Computed values

Crystal	Symmetry	Theory	Magnetic moment [μB per atom]
layered perovskite Ti3Eu2Na2O10	-	r²SCAN	0.71
trigonal NpSrNaCl6	P-31c	r2SCAN+U	0.44
hexagonal PaRb2Si3O9	P63/m	r²SCAN	0.00
orthorhombic Fe5K3F15	Pbam	r2SCAN+U	0.01
orthorhombic C2H8Mn2N2Se2	Pbca	r2SCAN+rVV10	0.00
tetragonal Pd3MnLa2As4	P-4m2	r²SCAN	0.00
rhombohedral In3Sc4	R-3	r²SCAN	0.00
tetragonal Zn2GdLaSb2O2	P4mm	r²SCAN	0.00
NiPtO3	R-3	r2SCAN+U	0.00
tetragonal IrRh6Fe	P4/mmm	r²SCAN	0.00
Mn6FeRu5	Immm	r²SCAN	0.00
orthorhombic Ca6Sr5	Immm	r²SCAN	0.01